Simulation summary

Li₄Ni₃Co₃Sn₂O₁₆ in Cm
functional: r2SCAN+U
nearest-neighbour Li–O distance: 1.77 Å
nearest-neighbour Co–O distance: 1.87 Å
nearest-neighbour Ni–O distance: 1.87 Å
nearest-neighbour Sn–O distance: 2.02 Å

SrTcMnP₂ in I4̄m2
functional: r2SCAN meta-GGA
nearest-neighbour Mn–P distance: 2.36 Å
nearest-neighbour Tc–P distance: 2.36 Å
nearest-neighbour Sr–P distance: 3.26 Å

La₂Pd₆As in R3̄m
functional: r2SCAN meta-GGA
nearest-neighbour Pd–As distance: 2.52 Å
nearest-neighbour La–Pd distance: 2.97 Å

La₂Pd₄SnSi₃ in P4̄m2
functional: r2SCAN meta-GGA
nearest-neighbour Pd–Si distance: 2.44 Å
nearest-neighbour Pd–Sn distance: 2.63 Å
nearest-neighbour La–Pd distance: 3.28 Å